Computed values

Task: estimate the PBE0-D3(BJ) result for the gas-phase reaction TiF(OMe)3 → Ti(OMe)3 + F.
Answer: bond dissociation enthalpy at 298 K 553.3 kJ/mol and reaction entropy at 298 K and 1 bar 176 J/(mol K)

Task: estimate the r2SCAN-D4//PBE0-D3(BJ) result for the gas-phase reaction ZrCl3(iPr-amd) → ZrCl3 + iPr-amd (iPr-amd: N,N'-diisopropylacetamidinato) (remark: not checked against measurements).
Answer: bond dissociation enthalpy at 298 K 442.1 kJ/mol

Q: What does ωB97M(2)//PBE0-D3(BJ) give for the gas-phase reaction Mo(C6H6)(CO)3 → Mo(C6H6)(CO)2 + CO (remark: this method missed its lab check)?
A: The bond dissociation enthalpy at 298 K is 215.7 kJ/mol.

Q: What does r2SCAN-D4//PBE0-D3(BJ) give for the gas-phase reaction ZnFCl → ZnF + Cl?
A: The bond dissociation enthalpy at 298 K is 424.8 kJ/mol.

Q: What does ωB97M-V//PBE0-D3(BJ) give for the gas-phase reaction CoF → Co + F (remark: unsure, as CCSD(T) disagrees; spin-contaminated)?
A: The bond dissociation enthalpy at 298 K is 416.7 kJ/mol, the Gibbs energy of reaction at 298 K and 1 bar is 385 kJ/mol, the Gibbs energy of reaction at 500 K and 1 bar is 363 kJ/mol and the Gibbs energy of reaction at 700 K and 1 bar is 341 kJ/mol.

Q: What does r2SCAN-D4//PBE0-D3(BJ) give for the gas-phase reaction TeH(NMe2) → TeH + NMe2 (remark: not checked against measurements; spin-orbit coupling is treated only roughly)?
A: The bond dissociation enthalpy at 298 K is 145.2 kJ/mol.

Task: estimate the CCSD(T)//PBE0-D3(BJ) result for the gas-phase reaction AsPh3 → AsPh2 + Ph (remark: not checked against measurements).
Answer: bond dissociation enthalpy at 298 K 311.1 kJ/mol

Task: estimate the r2SCAN-D4//PBE0-D3(BJ) result for the gas-phase reaction Ag(hfac)(PMe3) → Ag(hfac) + PMe3 (hfac: hexafluoroacetylacetonato) (remark: not checked against measurements).
Answer: bond dissociation enthalpy at 298 K 189.4 kJ/mol

Task: estimate the ωB97M-V//PBE0-D3(BJ) result for the gas-phase reaction GeH2(NCMe) → GeH2 + MeCN (NCMe: acetonitrile) (remark: not checked against measurements).
Answer: bond dissociation enthalpy at 298 K 60.9 kJ/mol, Gibbs energy of reaction at 298 K and 1 bar 27 kJ/mol, Gibbs energy of reaction at 500 K and 1 bar 2 kJ/mol and Gibbs energy of reaction at 700 K and 1 bar -22 kJ/mol

Q: What does r2SCAN-D4//PBE0-D3(BJ) give for the gas-phase reaction CuCp2 → CuCp + Cp (remark: not checked against measurements)?
A: The bond dissociation enthalpy at 298 K is 240.2 kJ/mol.

Task: estimate the ωB97M(2)//PBE0-D3(BJ) result for the gas-phase reaction GaCl2(hfac) → GaCl2 + hfac (hfac: hexafluoroacetylacetonato) (remark: not checked against measurements).
Answer: bond dissociation enthalpy at 298 K 436.2 kJ/mol

Q: What does ωB97M(2)//PBE0-D3(BJ) give for the gas-phase reaction Hf(iPr)(NMe2)3 → Hf(NMe2)3 + iPr (remark: not checked against measurements)?
A: The bond dissociation enthalpy at 298 K is 298.9 kJ/mol.

Task: estimate the r2SCAN-D4//PBE0-D3(BJ) result for the gas-phase reaction Ir(iPr-amd)(chd) → Ir(chd) + iPr-amd (chd: 1,3-cyclohexadiene, iPr-amd: N,N'-diisopropylacetamidinato) (remark: not checked against measurements).
Answer: bond dissociation enthalpy at 298 K 467.9 kJ/mol

Q: What does ωB97M(2)//PBE0-D3(BJ) give for the gas-phase reaction SnCl2 → SnCl + Cl (remark: spin-orbit coupling is treated only roughly)?
A: The bond dissociation enthalpy at 298 K is 379.2 kJ/mol.

Q: What does PBE0-D3(BJ) give for the gas-phase reaction NI3 → NI2 + I (remark: not checked against measurements)?
A: The bond dissociation enthalpy at 298 K is 85.2 kJ/mol and the reaction entropy at 298 K and 1 bar is 137 J/(mol K).

Task: estimate the PBE0-D3(BJ) result for the gas-phase reaction TaF4(OSiMe3) → TaF4 + OSiMe3 (remark: not checked against measurements).
Answer: bond dissociation enthalpy at 298 K 508.7 kJ/mol and reaction entropy at 298 K and 1 bar 170 J/(mol K)